First-principles data

crystal  space group  case  theory  wavenumber of the lowest-lying optical phonon at the Brillouin zone centre (negative if imaginary) [cm-1]
MgGa₂S₂Se₂  C2  -  SevenNet-l3i5 (machine-learned potential)  81.59
CaCdAsBr  Pmm2  at 1 GPa  DFT (PBE)  33.99